ordered Cd₀.₅Zn₀.₅Se (P4̄m2)
functional: r2SCAN+rVV10
atomic volume: 25.3 Å³ per atom

Cu₂GaAlTe₄ (I4̄)
functional: r2SCAN+rVV10
ρ: 5.65 g/cm³
energy relative to competing phases: 1 meV per atom
cohesive energy per atom: 3.49 eV atom⁻¹

Sc₃ZnO (Pm3̄m)
functional: r2SCAN
bulk modulus B0: 109 GPa

Sc₃Ni₂Si₃(001) surface (Cmcm), spin polarisation off
functional: r2SCAN
E_surf: 1.60 J m⁻²

ZnSn₂Sb₃ (P4̄m2)
functional: r2SCAN+rVV10
formation energy per atom: 0.20 eV atom⁻¹

Cs₂IrOCl₅ (I4mm)
functional: r2SCAN
magnetic moment per atom: 0.00 Bohr magnetons per atom

Ba₂ZnSb₂ (Ibam)
functional: r2SCAN's bands fitted to HSE06's (with spin-orbit coupling)
HSE06 band gap of the underlying bands, including spin–orbit coupling: 0.59 eV

YAu (Cmcm)
functional: r2SCAN
r2SCAN electron-phonon resistivity at 300 K in the lowest-resistivity direction: 24.40 micro-ohm cm